When an Ag-on-Zn substitution (AgZn) in ZnBF$_5$ (C2/c, no. 15) (1 in 4) is calculated with HSE06, the calculated widest gap near the Fermi level is 4.178 eV, the calculated gap between filled and empty levels is 3.150 eV, the net spin moment of the cell is 1 μB and the largest spin moment on one atom is 0.652 μB.

When the La$_2$AlSi(010) surface (Pmc2$_1$, no. 26) (18.2 Å film) is calculated with HISS+SOC, the density of states within about 0.2 eV of the Fermi level is 0.809 states/eV per atom.

When a Nb-on-Ti substitution (NbTi) in TiSi$_2$ (titanium disilicide) (C2/c, no. 15) (1 in 10) is calculated with HSE06 (remark: doubtful: it includes the strain energy of another functional's geometry), the substitution energy is 0.3 eV.

We ran r²SCAN+D3(BJ)-ATM on the CaZrV$_2$O$_8$(100) surface (I-4m2, no. 119) (3.5 Å film) and found that its surface energy is 0.8 J/m2.